First-principles data

formula & symmetry & functional & volume [Å3/atom] \\
\hline
Ag3SnBr2F6 & C2/m & r2SCAN & 18 \\
orthorhombic Ni4 Sc2 Si4 Y1 & Immm, #71 & r2SCAN & 15 \\
monoclinic Cl1 P7 Sr2 & C2/c, #15 & r²SCAN+rVV10 & 24 \\
monoclinic Co3 La2 Ru1 & Cm, #8 & r2SCAN & 18 \\